DFT results

Formula; Symmetry; System; Functional; Remark; Result
FeCoNi2B4; Pm, #6; -3.6% [100] uniaxial strain; RPBE; -; density of states within about 0.2 eV of the Fermi level 0.401 states/eV per atom
Ruddlesden–Popper Ba3Sn2O7; -; -; rigid-ion Morse (force field); -; elastic constant C44 40.88 GPa
Zr2PtCu; P4/mmm; -; LDA (VWN); doubtful; mean Fermi velocity 3.106 10⁵ m/s
MgSb2; P2_1/m, #11; -; DFT (PBEsol); -; "lattice constant a 4.579 Å; lattice constant b 4.033 Å; lattice constant c 8.443 Å; density 5.712 g/cm³; mean distance to the nearest neighbour 2.929 Å; β of the conventional cell 93.03 °"
CrMoN2; R-3m, #166; lattice fixed to that of TiMoN2; DFT (PBEsol); -; "mean distance to the nearest neighbour 2.095 Å; mean distance from the Cr site to its 6 nearest neighbours 2.066 Å"
ordered Hf0.5Ti0.5NbSi2; Pm, #6; -1.5% (100) biaxial strain; rev-vdW-DF2; -; density of states within about 0.2 eV of the Fermi level 0.471 states/eV per atom
Cd6Te5Se; P31m, #157; +2.4% (0001) biaxial strain; DFT (r2SCAN); -; "hole mass (harmonic mean over directions) 0.221 m_e; energy relative to the unstrained cell 8.213 meV/atom; mean in-plane stress, positive in tension 1.676 GPa"
HfZrS2Se2; Cm; -; DFT-LDA; -; theoretical band gap 0.34 eV